Task: estimate the HSE06 result for Hg2SiSe4 [I-42m] (on the lattice of Hg2SiS4).
Answer: calculated E_g 1.9 eV

Task: estimate the HSE06+D3(BJ) result for trigonal Hf₂Zr₂NbS₁₀ [P3m1] (under 0.5 GPa pressure).
Answer: electronic density of states near the Fermi level (within about 0.4 eV) 0.130 states/eV per atom

Q: What does GGA-PBEsol give for orthorhombic Nb₂MoAs₆ [C222]?
A: The calculated E_g is 0.0 eV.

Q: What does r²SCAN give for tetragonal Hf₃Mn₃Ru₄Ir₂ [P4/mmm]?
A: The average volume per atom is 15 Å³ per atom.

Q: What does HLE17 give for monoclinic C₂H₄N₂O₂ [P2₁/c]?
A: The reciprocal of the direction-averaged inverse hole effective mass is 3.352 mₑ.

Task: estimate the LDA result for NiIr5 [Cmmm] (-1% biaxial strain in the (001) plane).
Answer: electronic density of states near the Fermi level (within about 0.2 eV) 1.300 states/eV per atom

Task: estimate the GGA-PBEsol result for tetragonal ordered V₃Al₀.₅Ga₀.₅ [P4̄m2] (biaxially strained by -1.5% in the (001) plane, cell otherwise fixed).
Answer: electronic density of states near the Fermi level (within about 0.4 eV) 1.418 states/eV per atom, spin polarisation near the Fermi level -2.15 %, largest local spin magnetic moment μ_spin 0.107 Bohr magnetons and mean biaxial stress (tension positive) -5.909 GPa

Task: estimate the r²SCAN result for CdBr3 [C2] (remark: doubtful: it relaxed to a cell whose proportions differ from the given one's by over 8%).
Answer: electron band mass 1.23 mₑ